Formula	Space group	System	Theory	Remark	Result
InGaZnO<sub>4</sub> in a low-density amorphous state at 5.53 g/cm³	-	In atom (bonded to 6 O; 3.78 Å from the defect) at an O vacancy holding two H (charge 0; as two H on metals; the missing O was bonded to 2 In and 2 Zn; nearest metals In at 2.0 Å, Zn at 2.2 Å, In at 2.3 Å, Zn at 2.5 Å and Zn at 3.5 Å)	HSE06 on r²SCAN geometries	such values missed their lab check, which had only other elements; a learned potential made the glass	quadrupole coupling C_Q of ¹¹⁵In 145 MHz
H-covered Si<sub>0.75</sub>Ge<sub>0.25</sub>(001)-2×1, coherently strained to Si (−1.0% in-plane strain)	-	reaction SiCl2(g) + H* → SiHCl2* (insertion in a surface bond) at a surface Si atom, 2.36 nm² supercell	RPBE//r²SCAN+rVV10	not checked against measurements; one random arrangement of the alloy	adsorption energy before reaction (negative if bound) 0.29 eV; reaction energy (from the separated reactants to the product) -1.18 eV
InP (indium phosphide)	F-43m	sheared along [001] on (110), cell otherwise free to relax	r2SCAN	on a k-mesh that may miss the band edges	calculated band gap (at 0% shear strain) 1.02 eV; calculated band gap (at 1.4% shear strain) 0.97 eV; calculated band gap (at 3.5% shear strain) 0.88 eV; calculated band gap (at 7% shear strain) 0.71 eV; calculated band gap (at 10.5% shear strain) 0.50 eV; calculated band gap (at 14% shear strain) 0.30 eV
(Ca, Si)-codoped w-Al<sub>0.67</sub>Sc<sub>0.33</sub>N with Ca on 8.33% and Si on 8.33% of cation sites	-	fully relaxed, single Al<sub>24</sub>Sc<sub>16</sub>Si<sub>4</sub>Ca<sub>4</sub>N<sub>48</sub> SQS	r²SCAN+rVV10	this method missed its lab check	optical permittivity perpendicular to c 5.09; optical permittivity along c 5.29
the reaction SiN(CH3)2* → N(CH3)2* + Si* on Si-terminated C54-TiSi2(111)	-	-	harmonic transition-state theory on r²SCAN+rVV10//rev-vdW-DF2	the same calculation in rev-vdW-DF2 missed its lab check on barriers; the surface itself rearranges	log10 of the forward rate constant in s⁻¹ (200 °C) 7.4; log10 of the forward rate constant in s⁻¹ (300 °C) 8.2; log10 of the forward rate constant in s⁻¹ (400 °C) 8.8; log10 of the backward rate constant in s⁻¹ (300 °C, per site at unit coverages) 7.4
GaN(0001) with H<sub>2</sub>O on one quarter of the topmost Ga atoms and OH on all the others	-	band of the scissor of OH2 bonded to Ga (the lower in wavenumber of 2 such; 2 modes per cell), 1.0 nm² surface cell	PBEsol	not checked against measurements; the slab has an unscreened polarization field	infrared intensity (per cell, field normal to the surface) 12 km/mol
bare Ru(0001) versus amorphous HfO2 with 6.7 OH per nm²	-	initial uptake of HfCl4 after the inhibitor diethyl sulfide (100 Pa; a full layer wherever it stays), precursor at 10 Pa	transition-state theory on rev-vdW-DF2//r²SCAN+rVV10 (no better than guessing on published processes)	this method missed its lab check on sticking probabilities; first steps on ideal surfaces, not a film's selectivity; one patch of a glass that a learned potential made; the limits are for a further step that takes 1 s or no time; this approach missed its lab check on selectivity; uptake on HfO2 may be too high; uptake on Ru(0001) is rough	lower limit of log10 of the uptake rate on Ru(0001) over that on HfO2 (150 °C) -10.1; lower limit of log10 of the uptake rate on Ru(0001) over that on HfO2 (250 °C) -11.4; lower limit of log10 of the uptake rate on Ru(0001) over that on HfO2 (350 °C) -12.3; upper limit of log10 of the uptake rate on Ru(0001) over that on HfO2 (150 °C) 0.0; upper limit of log10 of the uptake rate on Ru(0001) over that on HfO2 (250 °C) -0.1; upper limit of log10 of the uptake rate on Ru(0001) over that on HfO2 (350 °C) -0.4
gaseous BOCl	-	name: chlorooxoboron	binary-encounter-Bethe (BEB) theory on Hartree-Fock orbitals with an ωB97M-V threshold	not checked against measurements	peak total electron-impact ionization cross section 5.58 Å²; electron energy at the peak of the ionization cross section 84 eV
amorphous In-Ga-Zn-O (In:Ga:Zn = 4:1:1)	-	In atom (bonded to 5 O at 2.06 to 2.24 Å), pristine structure from quench run 1	r²SCAN with semicore states	such values missed their lab check, which had only other elements; a learned potential made the glass	quadrupole coupling C_Q of ¹¹⁵In 315 MHz
the 180° domain wall on (21-30) in wurtzite AlP	-	an IDB* with a kink every 2½ cells, whose step moves those kinks	HSE06 on r²SCAN+rVV10 geometries	not checked against measurements	wall energy 230.3 mJ/m²; barrier for the whole wall to move one step 164.7 mJ/m²
Ru (ruthenium)	-	substitutional Sb	RPBE	the same calculation in PBEsol missed its lab check	lowest principal value of the elastic dipole (positive if it expands the crystal) 10.1 eV; middle principal value of the elastic dipole (positive if it expands the crystal) 10.1 eV; highest principal value of the elastic dipole (positive if it expands the crystal) 14.7 eV
substrate-free Hf<sub>0.5</sub>Zr<sub>0.5</sub>O<sub>2</sub> film 4 cation layers thick, cut parallel to the (-101) plane of the monoclinic P21/c crystal	-	clean surfaces, Hf and Zr occupying alternate lattice planes	one-shot HSE06 on r²SCAN+rVV10 orbitals and geometries	not checked against measurements; the film left that phase as it relaxed, and what it became depends on the search; the k-mesh can miss a band edge	ionisation energy (mean of both faces) 7.38 eV; electron affinity (mean of both faces) 1.74 eV; calculated band gap (counting any surface states) 5.64 eV
amorphous In-Ga-Zn-O (In:Ga:Zn = 1:3:2)	-	O atom (bonded to 2 In and 1 Ga at 1.85 to 2.22 Å), pristine structure from quench run 1	HSE06 on r²SCAN geometries	such values missed their lab check; a learned potential made the glass	quadrupole coupling C_Q of ¹⁷O 5.48 MHz
amorphous In-Ga-Zn-O (In:Ga:Zn = 2:3:1)	-	In atom (with a share of the trapped electrons; neighbours O at 2.12, 2.15, 2.23 and 2.42 Å; nearest metal In at 2.95 Å; 1.82 Å from the defect) at an O vacancy holding one H (charge -1; as H on metal; the missing O was bonded to 2 In, 1 Ga and 1 Zn; nearest metals In at 1.5 Å, In at 1.8 Å, In at 2.6 Å, In at 2.8 Å and Ga at 3.4 Å)	HSE06 on r²SCAN geometries	such values missed their lab check, which had only other elements; a learned potential made the glass; metals trap two of the electrons, and in HSE06 such forms are almost never as stable as charge +1	quadrupole coupling C_Q of ¹¹⁵In 246 MHz; field-gradient asymmetry η 0.62
O interstitial in amorphous In-Ga-Zn-O (In:Ga:Zn = 3:1:1)	-	at a site where it rests at charge 0 as a peroxide ion, with O bonded to Ga at 1.95 Å, Zn at 2.14 Å, In at 2.30 Å, and O bonded to Zn at 2.09 Å, In at 2.26 Å, In at 2.43 Å, Fermi level at the conduction band minimum, against ½O2	HSE06	a learned potential made the glass; not checked against measurements, and a related check on crystals missed; one site in one model	formation energy (charge 0) 1.01 eV
gas-phase reaction ZnMe(OtBu) → Zn(OtBu) + Me	-	-	CCSD(T)//PBE0-D3(BJ)	the same calculation in ωB97M-V missed its lab check	bond dissociation enthalpy at 298 K 323.8 kJ/mol
(Zn, Ta)-codoped w-AlN with Zn on 8.33% and Ta on 4.17% of cation sites	-	0 GPa, one Al<sub>42</sub>Zn<sub>4</sub>Ta<sub>2</sub>N<sub>48</sub> quasirandom supercell, spatially uniform +P to −P switching through P6_3/mmc	r2SCAN	the same calculation in r2SCAN+rVV10 missed its lab check; real films switch at far lower fields	intrinsic coercive field from the path's steepest slope (forward) 28.0 MV/cm; intrinsic coercive field from the path's steepest slope (backward) 28.2 MV/cm
(Ca, Zr)-codoped w-AlN with Ca on 8.33% and Zr on 8.33% of cation sites	-	(0001) epitaxial film, -1% biaxial strain, alloy modeled by one Al<sub>40</sub>Ca<sub>4</sub>Zr<sub>4</sub>N<sub>48</sub> SQS	r²SCAN+rVV10	not checked against measurements	longitudinal sound speed along c at open circuit 9.71 km/s
gaseous pyrazine⁻	-	doublet, anion of: pyrazine	ωB97X-D3(BJ)	more diffuse functions might bind the anion more; the ion is at best metastable	zero-point energy 1.983 eV
pristine W(110)	-	N atom (bonded to H and 2 C, and to W of the surface) of intact adsorbed pyrrole, surface coverage 0.88 nm⁻²	RPBE ΔSCF on r²SCAN+rVV10 geometries	its lab check passed, but had no case like this	core-level N 1s binding energy (from the Fermi level, calibrated to one measured line) 399.89 eV
monoclinic-phase HfO<sub>2</sub>(-111) without adsorbates	-	one impact of a neutral 5 eV H atom, incident along the normal, aimed at a point 0.1 Å from the highest Hf atom, on a line that passes 1.69 Å from O at the top and 0.10 Å from Hf 0.9 Å below the top, slab at 0 K, depths below the host's highest atom, negative above it	r²SCAN molecular dynamics	one trajectory, not a mean	gain in potential energy (at 12.5 fs) -0.14 eV; gain in potential energy (at 14.5 fs) -0.14 eV; gain in potential energy (at 16.5 fs) -0.03 eV; gain in potential energy (at 18.6 fs) 0.02 eV; gain in potential energy (at 61.4 fs) 0.11 eV
chlorine at the coincidence-lattice interface of copper (111) with the nitrogen-terminated (0001) face of WC-type TaN	-	one impurity atom per 0.66 nm², near-coincidence match of 4:3 surface cells, in-plane rotation 30°, misfit accommodated by straining TaN -0.6% and -0.6%	PBEsol	the same calculation in r2SCAN missed its lab check; an idealized interface, with no sites tried inside the TaN; the fracture surfaces are metastable	Rice-Wang change in the work of separation per solute atom (negative if embrittling) (solute on the Cu fracture surface) -3.37 eV
MoAl<sub>5</sub>	R-3c	Al excess of 0.2 at.%	RPBE + dilute-defect thermodynamics	the same calculation in r2SCAN missed its lab check on diffusion in compounds	effective activation energy at 300 °C of diffusion by the Al vacancy, formation plus migration (in the basal plane) 1.36 eV; effective activation energy at 300 °C of diffusion by the Al antisite-vacancy pair, formation plus migration (in the basal plane) 3.81 eV; effective activation energy at 300 °C of diffusion by the Mo antisite-vacancy pair, formation plus migration (in the basal plane) 5.40 eV; effective activation energy at 300 °C of diffusion by the Al interstitial, formation plus migration (in the basal plane) 4.40 eV
gas-phase dissociation SnCl3(NMe2) → SnCl2(NMe2) + Cl	-	-	r²SCAN-D4//ωB97X-D3(BJ)	not checked against measurements	bond dissociation energy at 0 K 3.09 eV
IrF<sub>6</sub> + BH<sub>3</sub> → IrHF<sub>5</sub> + BH<sub>2</sub>F ligand-exchange transition state in the gas phase	-	quartet path, step 2 of 2	ωB97X-D3(BJ)	-	Ir-F distance (bond that the reaction breaks) 2.25 Å; Ir-F Mayer bond order (bond that the reaction breaks) 0.25; B-H distance (bond that the reaction breaks) 3.52 Å; B-H Mayer bond order (bond that the reaction breaks) 0.00; Ir-H distance (bond that the reaction forms) 2.24 Å; Ir-H Mayer bond order (bond that the reaction forms) 0.26
Zr–N bond cleavage in Zr(OH)<sub>3</sub>-NHZr(OH)<sub>3</sub> (a cluster model of an oxidized zirconium nitride surface) by HF<sub>2</sub>⁻ in aqueous solution	-	pathway with the entering group first bound to the metal, at 1 M etchant with 3 more explicit waters	PBE0-D3(BJ)/SMD//B3LYP-D4	this method missed its lab check; the change with temperature is unreliable; rough, as its top isn't a saddle; the metal has fewer neighbors than in many solids, so may react far more easily than its film; the metal may hold too few waters; ωB97M-V's barriers on metals are below measured ones; forms with a further bridge, which can be much lower, were left out	log10 of the Eyring rate per bond in s⁻¹ (80 °C, 1 mol/L of etchant) 4.8
polar orthorhombic (Pca21) HfO2 with Dy on 6.25% of the cation sites and compensating vacancies on 1.56% of the O sites	-	stress-free, one quasi-random Hf30Dy2O63 cell	r²SCAN+rVV10	-	effective coordination number of Dy 6.4; mean bond length of Dy 2.266 Å; effective coordination number of Hf 6.7; mean bond length of Hf 2.129 Å; effective coordination number of O 3.4; mean bond length of O 2.133 Å
bixbyite scandium oxide	-	Cu-on-Sc substitution, at the 8a Wyckoff position with 6 O nearest neighbours, average distance 2.12 Å	DD-RSH-CAM	-	distance from the Cu atom to its nearest neighbour, O (charge +2) 1.96 Å; displacement of the Cu atom from the lattice site (charge +2) 0.15 Å; distance from the Cu atom to its nearest neighbour, O (charge 0) 2.02 Å; displacement of the Cu atom from the lattice site (charge 0) 0.00 Å; distance from the Cu atom to its nearest neighbour, O (charge -1) 2.07 Å; displacement of the Cu atom from the lattice site (charge -1) 0.01 Å
amorphous In-Zn mixed oxide with a molar In-to-Zn ratio of 5:1	-	In atom (bonded to 6 O; 3.74 Å from the defect) at interstitial H (charge -1; as a hydroxyl; nearest metals Zn at 2.4 Å, Zn at 2.5 Å, In at 2.7 Å, In at 2.7 Å and In at 3.5 Å)	LAK on r²SCAN geometries	such values missed their lab check, which had only other elements; a learned potential made the glass; it may ionize in a larger cell; metals trap two of the electrons, and in HSE06 such forms are almost never as stable as charge +1; includes a lasting rearrangement of the glass	quadrupole coupling C_Q of ¹¹⁵In 174 MHz
one Ne atom on free-standing monolayer h-BN with a single B vacancy	-	-	transition-state theory on RPBE-D3(0) on r²SCAN+rVV10 geometries	not checked against measurements; rough, by a factor of ten or more; no tunnelling	log10 of the rate of crossing the barrier through the sheet in s⁻¹ (per opening, from the gas at 1 bar, 25 °C) -47.2; log10 of the rate of crossing the barrier through the sheet in s⁻¹ (per opening, from the gas at 1 bar, 400 °C) -17.5
Si(111) with one H on each top Si atom	-	etch step (*Si)2SiBr2 + Br(g) → (*Si)SiBr3 + *Si• (Br• breaking the Si-Si back bond; once the site has reacted with 1 HBr), 1.15 nm² supercell	HSE06-D3(BJ)//r²SCAN+rVV10	this method missed its lab check on barriers; its electronic state is in doubt; semilocal DFT tends to lower or remove radicals' barriers; the path was followed in a higher electronic state; the saddle covers only a later part of the step; without the halogen atom's spin-orbit coupling	transition-state energy (relative to the separated reactants) -0.63 eV
gas-phase dissociative ionization e⁻ + BMe2(PH3) → BMe2⁺ + PH3 + 2 e⁻	-	-	PBE0-D3(BJ)//ωB97X-D3(BJ)	not checked against measurements	thermochemical threshold energy at 0 K 7.14 eV